Simulation summary

Sb3Se6Y (P21/m, #11) | HSE06 hybrid DFT | calculated VBM–CBM gap: 1.2 eV
BaPd5 (P6/mmm, #191) | r2SCAN meta-GGA | crystal density: 9.58 g/cm³ | formation energy ΔE_cp relative to the most competing phases: -15 meV/atom | crystal binding energy relative to isolated atoms: 4.12 eV atom⁻¹ | density of states at the Fermi level: 0.91 per eV per atom [experiment: density = 9.66 g/cm³ (CaCu5 type, X-ray density, X-ray powder diffraction)]
BaPd2Zn2 (Fddd, #70) | r2SCAN meta-GGA | average volume per atom: 22 Å^3/atom
Ge4Ni15V (P4/mmm, #123), (113) slab, spin polarisation off | r2SCAN meta-GGA | surface energy: 2.1 J/m²
AlCo3Fe2 (Cmmm, #65) | r2SCAN meta-GGA | incompressibility: 205 GPa
LaP6Si2 (Cmc21, #36) | r2SCAN meta-GGA | ion-clamped dielectric constant (r²SCAN): 11.03
Al2O5V (Cmcm, #63) | r2SCAN+U | average volume per atom: 10 Å^3/atom
Hf2O(PO4)2 (Cmce) | r2SCAN meta-GGA | crystal density: 5.50 g/cm³ | formation energy ΔE_cp relative to the most competing phases: 5 meV/atom | crystal binding energy relative to isolated atoms: 6.58 eV atom⁻¹
Ti4CO5 (C2/m) | r2SCAN meta-GGA | magnetic moment per atom: 0.0 μB/atom
BaCu10P4 (C2/m), interstitial Zn | r2SCAN meta-GGA (remark: with one Cu atom pushed out of its site) | insertion voltage for a single Zn atom: -0.17 V | effective volume of one added zinc atom: 24.6 Å³
SbSe2 (C2/m, #12) | rev-vdW-DF2 | crystal density: 5.70 g/cm³ | formation energy ΔE_cp relative to the most competing phases: 2 meV/atom
SrRu2O8 (R-3) | r2SCAN meta-GGA | incompressibility: 24 GPa
STe4Zn5 (I-4, #82) | r2SCAN+rVV10 | magnetic moment per atom: 0.0 μB/atom
β1-NiZn (P4/mmm, #123), (101) slab | r2SCAN meta-GGA (remark: on (101), nearest to Ni) | r2SCAN activation energy for dissociation of adsorbed H2S: 0.07 eV | r2SCAN TS energy for H2S dissociation relative to the gas-phase molecule and clean surface: -0.32 eV
CdFIO3 (P212121, #19) | HSE06 hybrid DFT | average volume per atom: 15 Å^3/atom
Be4Ti (I4/mmm, #139) | r2SCAN meta-GGA | incompressibility: 126 GPa
O7SbSm3 (Cmcm, #63) | r2SCAN meta-GGA (remark: 4f moments left out) | magnetic moment per atom: 0.0 μB/atom
Fe3GeZr2 (P63/mmc, #194) | r2SCAN meta-GGA | E_form: -0.4 eV atom⁻¹
Cd3STe2 (P3m1, #156) | r2SCAN+rVV10 | rigidity modulus: 14 GPa | Young's modulus: 38 GPa
Bi2O19Ta6 (P63/mcm, #193) | r2SCAN meta-GGA | E_form: -2.7 eV atom⁻¹
Ni15Cu4Ga (P4/mmm) | r2SCAN meta-GGA | largest site-resolved magnetic moment: 0.64 Bohr magnetons | net magnetization: 0.43 T | abs((N_↑ − N_↓)/(N_↑ + N_↓)) at E_F: 59 % | ferromagnetic stabilization energy relative to the lowest competing magnetic order: 15 meV per magnetic atom
Ga4Gd2RuSn2 (I4/mmm, #139) | r2SCAN meta-GGA | average volume per atom: 22 Å^3/atom
GeHg7S32Zn24 (Cm, #8) | r2SCANh | average volume per atom: 21 Å^3/atom
MgZrO3 (R-3) | G0W0 with spin-orbit coupling | calculated VBM–CBM gap: 7.0 eV